| Formula | Space group | Theory | Calculated minimum vertical gap between the valence and conduction bands [eV] |
|---|---|---|---|
| BaSrNb4N8 | P-31m | DFT-HSE06 | 3.42 |